Calculated properties

When Al–V$_{O}$ pair (threefold O site) in polar-phase HfO$_{2}$ for Δμ(O) = −3 eV is calculated with r2SCAN (Freysoldt) (remark: Fermi level 2 eV below the conduction edge), the formation energy is 3.28 eV.